Compound & Symmetry & Case & Theory & Remark & Result \\
\hline
Ge2NiTa6 & P-62m, hexagonal & - & r2SCAN & - & calculated density 14.44 g/cm3; mean distance to the closest neighbouring atom 2.606 Å; a-axis lattice constant 7.031 Å; cell length c 3.464 Å; mean interatomic distance between tantalum and its 2 nearest neighbouring atoms 2.602 Å \\
AlLi5S4 & P21/m, monoclinic & Mg replacing Al, 1 in 4 & WC & doubtful: it includes the strain energy of another functional's geometry & substitutional energy 1.61 eV \\
GaMnSi(001) & I4/mmm, tetragonal & 9.2 Å film & HSE06 & - & DOS near EF (about ±0.2 eV) 0.266 states/eV per atom \\
ordered MgSe0.5Te0.5(11-20) & R-3m, rhombohedral & 12.1 Å film & HISS & - & calculated direct band gap 1.934 eV \\
Br2CaH2O2Pb & Cm, monoclinic & - & PBEsol & - & transverse elastic wave velocity in the polycrystal 1.580 km/s; elastic-constant Debye temperature TD 202.2 K \\
Se5SiY5 & C2/m, monoclinic & - & r2SCAN & - & volume per atom 26.3 A^3/atom \\
Ag3KS2Se2Zr & Cmm2, orthorhombic & - & MS-PBEl & - & orientationally averaged effective hole mass (harmonic average) 0.880 m₀; alloy formation enthalpy from the P-43m parent compounds KAg3ZrSe4 and KAg3ZrS4 -5.16 meV atom⁻¹ \\
Rb2N3I & P4/mbm & Se substituting for N (5-fold site), 1 in 12 & PBEsol & - & total magnetization of the cell 1 μ_B; maximum site-projected spin moment 0.200 μ_B \\
La3LuNi4Sn2 & Amm2, orthorhombic & - & PET-OMat-S (machine-learned potential) & - & GH 24.42 GPa; VRH Young's modulus 65.70 GPa; maximum zone-centre vibrational frequency of the computational cell 182.9 1/cm; alloy formation enthalpy from the P4/mbm parent compounds La2Ni2Sn and Lu2Ni2Sn 12.96 meV atom⁻¹; ν_VRH 0.345; speed of sound (longitudinal, polycrystalline) 3.555 km/s \\
fct CoPt & - & Ca replacing Pt, 1 in 16 & PBEsol & - & a-axis lattice constant 2.677 Å; cell length c 3.674 Å; mean dopant-site bond length (CN = 12) 2.736 Å; volumetric strain based on volume per atom 1.649 % \\
Ba4PdCuZn2 & P-6m2 & (11-20) surface, 8.9 Å film & r2SCAN & - & calculated energy band gap 0.00 eV \\
U3Si & I4/mcm & (101) surface, 9.7 Å film & PBEsol & - & surface energy γ 1.93 J/m² \\
Co3Ni2Rh & Pm, monoclinic & - & PBEsol+DMFT & - & largest paramagnetic-state d-shell local moment at long times 1.134 μ_B; largest instantaneous d-electron local moment 1.722 μ_B; quasiparticle mass enhancement factor m*/mb 2.440 \\
Mg3Sc4 & Fmmm & - & PBEsol & - & volume per atom 23.1 A^3/atom \\
BiO4V(100) & C2, monoclinic & 6.3 Å film & r2SCAN & - & surface energy γ 0.38 J/m² \\
Nb3Al2 & P4/mbm & (100) surface, 17.4 Å film & HSE12s & - & electron work function 4.17 eV \\
WTi2SiC4 & Pm & B substituting for C (next to 1 Si, 2 Ti and 1 W), 1 in 16 & SCAN+rVV10 & - & DOS near EF (about ±0.4 eV) 0.302 states/eV per atom \\
Ni3S3Zr & R-3, rhombohedral & Al replacing Ni, 1 in 12 & PET-OMat-S (machine-learned potential) & - & substitutional energy -0.05 eV \\
BaBiPdSb & P21/m, monoclinic & neutral vacancy on the Ba sublattice, 32-atom cell, from the pure elements & HSE06 & doubtful: it includes the strain energy of another functional's geometry & formation energy 3.58 eV \\
Ni2RuY3(110) & P4/mmm, tetragonal & 9.4 Å film & PBEsol & - & calculated energy band gap 0.00 eV \\
Hf5Si3 & P63/mcm, hexagonal & Au replacing Hf (8-fold site), 1 in 20 & HISS & - & DOS near EF (about ±0.4 eV) 0.377 states/eV per atom \\
IPoSb & C2/m, monoclinic & Si replacing Sb, 1 in 12 & r2SCAN+D3(BJ) & - & a-axis lattice constant 13.94 Å; b 4.317 Å; cell length c 9.390 Å; mean dopant-site bond length (CN = 5) 2.897 Å; volumetric strain based on volume per atom -0.936 % \\
ordered YAs0.75Sb0.25 & Cmmm, orthorhombic & Te replacing As (site 1 of 2), 1 in 12 & mBEEF & - & DOS near EF (about ±0.4 eV) 0.117 states/eV per atom \\
Mo5Ti3(010) & C2/m, monoclinic & 9.0 Å film & HSE06 & doubtful: it includes the strain energy of another functional's geometry & surface energy γ 2.59 J/m² \\